K2Mg2Si2O7 (P-31m); B1WC; calculated band gap 6.84 eV
CaCsH₆Ir (F-43m, no. 216); r²SCAN+SOC; ΔH_f -0.45 eV/atom
CCrHf (P3m1, no. 156); HSE06; ΔH_f -0.17 eV/atom
Ga₃LaSc₂ (P4/mmm, no. 123), under biaxial strain of +0.8% in the (001) plane; r²SCAN; frequency of the lowest Γ-point optical mode (negative values denote imaginary frequencies) 75.05 1/cm